{"formula": "FrEuBi", "sg": "P4/nmm", "xc": "r2SCAN+rVV10", "electron density of states mass [m_e]": 0.31, "effective density of conduction states at 300 K [per cm³]": 4.2e+18, "distance to the next conduction band of its spin [eV]": 0.38, "hole density of states mass [m_e]": 40, "effective density of valence states at 300 K [per cm³]": 6.5e+21, "distance to the next valence band of its spin [eV]": 0.00}
{"formula": "Gd3BiO4Cl4", "sg": "Amm2", "xc": "r2SCAN meta-GGA", "electron density of states mass [m_e]": 3.3, "effective density of conduction states at 300 K [per cm³]": 1.5e+20, "distance to the next conduction band of its spin [eV]": 0.07, "distance to the conduction bottom of the other spin [eV]": 0.24, "hole mass [m_e]": 1.6, "hole density of states mass [m_e]": 0.99}
{"formula": "C18H24N2O10S2", "sg": "P-1", "xc": "r2SCAN+rVV10", "electron density of states mass [m_e]": 5.2, "effective density of conduction states at 300 K [per cm³]": 3e+20, "distance to the next conduction band [eV]": 0.84, "hole mass [m_e]": 11, "hole density of states mass [m_e]": 7.5, "effective density of valence states at 300 K [per cm³]": 5.1e+20}
{"formula": "CaSnSe2", "sg": "P4/nmm", "xc": "r2SCAN+rVV10", "electron density of states mass [m_e]": 0.78, "effective density of conduction states at 300 K [per cm³]": 1.7e+19, "distance to the next conduction band [eV]": 0.06, "hole mass [m_e]": 0.10, "hole density of states mass [m_e]": 0.83, "effective density of valence states at 300 K [per cm³]": 1.9e+19}